| formula | symmetry | functional | density [g/cm³] | energy above competing phases [meV/atom] | states at Fermi level [per eV per atom] |
|---|---|---|---|---|---|
| orthorhombic CCr3Ge | Cmcm | DFT-PBEsol | 7.34 | 41 | 0.95 |